{"compound": "orthorhombic SrCu3S2O2", "space_group": "Amm2, #38", "method": "DFT-r2SCAN", "remark": "doubtful: the cell and its end members may not have kept one structure", "formation energy referenced to the Cmmm phases of SrCu3O4 and SrCu3S4 [meV per atom]": 155.6}